Calculated properties

crystal, system, method, remark, result
GeS₂ glass, "reaction S-S + CH3OH → S-OCH3 + H-S of one molecule with one S-S bond, at one 2.05 Å bond picked as typical, with the attacked S bonded to 1 S and 1 Ge, and the leaving S to 1 S and 1 Ge at an angle of 101° to the bond", transition-state theory on r2SCAN+rVV10, not checked against measurements; a learned potential made the glass; the highest of 2 saddles; no tunnelling or back reaction, "lg A at 25 °C (prefactor A in s⁻¹, incl. ZPVE contribution) 15.0; intrinsic rate constant at 400 °C with the molecule in place at the bond (log10 of the value in s⁻¹) -6.6; log10 per-bond rate (s⁻¹, equilibrated with 1 bar of gas, 400 °C) -13.4; lg A at 400 °C (prefactor A in s⁻¹, incl. ZPVE contribution) 13.7; intrinsic rate constant at 900 °C with the molecule in place at the bond (log10 of the value in s⁻¹) 1.6; log10 per-bond rate (s⁻¹, equilibrated with 1 bar of gas, 900 °C) -5.6"
GeSe glass, "reaction Ge-Se + H2 → Ge-H + H-Se of one molecule with one Ge-Se bond, at one 2.4 Å bond picked as typical, with the attacked Ge bonded to 2 Se and 2 Ge, and the leaving Se to 2 Ge at an angle of 96° to the bond", transition-state theory on r2SCAN+rVV10, not checked against measurements; a learned potential made the glass; no tunnelling or back reaction, "lg A at 25 °C (prefactor A in s⁻¹, incl. ZPVE contribution) 13.0; intrinsic rate constant at 400 °C with the molecule in place at the bond (log10 of the value in s⁻¹) -3.1; log10 per-bond rate (s⁻¹, equilibrated with 1 bar of gas, 400 °C) -8.7; lg A at 400 °C (prefactor A in s⁻¹, incl. ZPVE contribution) 12.2; intrinsic rate constant at 900 °C with the molecule in place at the bond (log10 of the value in s⁻¹) 3.1; log10 per-bond rate (s⁻¹, equilibrated with 1 bar of gas, 900 °C) -2.0"
TeO₂ glass, "reaction Te-O + H2O → Te-OH + H-O of one molecule with one Te-O bond, at one 2.13 Å bond picked as typical, with the attacked Te bonded to 4 O, and the leaving O to 2 Te at an angle of 132° to the bond", transition-state theory on r2SCAN+rVV10, not checked against measurements; a learned potential made the glass; other bonds change too; no tunnelling or back reaction, "lg A at 900 °C (prefactor A in s⁻¹, incl. ZPVE contribution) 13.4"
organosilica glass (SiCOH) with Si:CH3 = 3:1 (model composition Si₃₀C₁₀O₅₅H₃₀), "reaction Si-CH3 + HBr → Si-Br + CH4 of one molecule with one Si-CH3 bond, at one 1.83 Å bond picked for a low transition state, with the attacked Si bonded to 3 O and 1 C, and the leaving C to 3 H and 1 Si at angles of 110°, 110° and 112° to the bond", transition-state theory on r2SCAN+rVV10, not checked against measurements; the glass is a bond-switching model; no tunnelling or back reaction, "lg A at 25 °C (prefactor A in s⁻¹, incl. ZPVE contribution) 12.1; intrinsic rate constant at 400 °C with the molecule in place at the bond (log10 of the value in s⁻¹) 0.0; log10 per-bond rate (s⁻¹, equilibrated with 1 bar of gas, 400 °C) -5.7; lg A at 400 °C (prefactor A in s⁻¹, incl. ZPVE contribution) 12.1; intrinsic rate constant at 900 °C with the molecule in place at the bond (log10 of the value in s⁻¹) 5.2; log10 per-bond rate (s⁻¹, equilibrated with 1 bar of gas, 900 °C) -1.0"
porous organosilicate glass (SiCOH) with two methyl groups to three Si (modelled as Si27C18O45H54), "reaction Si-O + H2S → Si-SH + H-O of one molecule with one Si-O bond, at one 1.61 Å bond picked as typical, with the attacked Si bonded to 4 O, and the leaving O to 2 Si at an angle of 149° to the bond", transition-state theory on r2SCAN+rVV10, "not checked against measurements; the glass is a bond-switching model; rough, as the saddle's unstable mode wasn't resolved; no tunnelling or back reaction", "lg A at 25 °C (prefactor A in s⁻¹, incl. ZPVE contribution) 11.3; intrinsic rate constant at 400 °C with the molecule in place at the bond (log10 of the value in s⁻¹) -6.1; log10 per-bond rate (s⁻¹, equilibrated with 1 bar of gas, 400 °C) -9.5; lg A at 400 °C (prefactor A in s⁻¹, incl. ZPVE contribution) 10.8; intrinsic rate constant at 900 °C with the molecule in place at the bond (log10 of the value in s⁻¹) 1.0; log10 per-bond rate (s⁻¹, equilibrated with 1 bar of gas, 900 °C) -3.3"
"amorphous C₉₆H₅₄ (a-C:H, [H] = 36 at.%)", "reaction C=C + NH3 → C(NH2)-CH of one molecule with one C=C bond, at one 1.34 Å bond picked as typical, with the attacked C bonded to 1 H and 2 C, and the double bond's other C to 3 C at angles of 117° and 126° to the bond", transition-state theory on r2SCAN+rVV10, not checked against measurements; the glass is a bond-switching model; no tunnelling or back reaction, "lg A at 900 °C (prefactor A in s⁻¹, incl. ZPVE contribution) 12.7"